interstitial H near the interface of orthorhombic HfO2(100) on amorphous SiO2, 6.4 Å into the amorphous SiO2 from interface 1, bonded to 1 O at charge +1, bonded to 1 Si at charge -1
functional: TASK
remark: one site in one model; a metastable level in HSE06; the H stays a proton, with its electrons on the stack's own atoms; the same calculation in HSE06 missed its lab check
transition level above valence band of orthorhombic HfO2 (+1/0): 3.81 eV